Within DFT (r2SCAN), hexagonal SnSi₃ (tin silicide) in No. 187 is found to have a lowest zone-centre optic mode frequency (negative when imaginary) of 52.43 1/cm.

monoclinic CdZn₂S₃ (cadmium zinc sulfide) in No. 9 (pressurized to 4 GPa) was studied in DFT (r2SCAN), where its lowest zone-centre optic mode frequency (negative when imaginary) equals 49.93 1/cm, its average electronic part of the relative permittivity equals 5.487 and its n_∞ (orientational average) equals 2.342.